Formula; Space group; Theory; Remark; Result
NbFeIr₂; P4/mmm; PBEsol; -; magnetic moment 0.24 Bohr magnetons per atom
Pd₄Co₅Ni; P-6m2; MACE-MPA-0 (machine-learned potential); without LO-TO splitting; highest optical phonon frequency at Γ 263 cm⁻¹
La₄Cd₄SiGe₃; C2; HSE06; -; E_f -0.60 eV/atom
Mg₂Mn₂S₃Se; C2/m; SevenNet-0 (machine-learned potential); -; "modulus of rigidity (Hill average) 28.25 GPa; polycrystalline Young's modulus (Hill) 74.20 GPa; Poisson's ratio (Voigt–Reuss–Hill average) 0.313; longitudinal wave velocity of the polycrystalline aggregate 5.222 km/s; transverse acoustic velocity v_T in polycrystalline form 2.723 km/s; elastic-constant Debye temperature T_D 345.0 K"